Calculations on the (321) surface of A15 Mo3Ga [Pm-3n] with r²SCAN yield a surface energy of 2.99 J/m2. Calculations on tetragonal Ba2YCu3O6 with r²SCAN yield a shear modulus of 48 GPa and a Young's modulus of 124 GPa. With HSE06, we obtain for Ga(NH2)F2 [Cc] a calculated band gap of 6.16 eV. With HSE06, we obtain for O7 Ta1 Ti1 V1 [P2_13, no. 198] a calculated band gap of 4.17 eV.